compound	space group	theory	result
corundum-type Mg4Ta2O9	-	G0W0@r²SCAN	least direct gap by G0W0 from r2SCAN 6.94 eV; excess of the least direct gap over the band gap by G0W0 from r2SCAN 0.00 eV
xenotime YPO4	I41/amd	DFT (r2SCAN)	electronic permittivity by r2SCAN 3.12